First-principles data

Formula & Theory & Shortest N-Mo distance (adsorbate N, surface Mo) [angstrom] & Longest C-C bond length in the adsorbate [angstrom] & C-N bond length of the adsorbed species [angstrom] \\
\hline
(CH3)3CN adsorbed on Mo(321) & rev-vdW-DF2 & 2.06 & 1.54 & 1.49 \\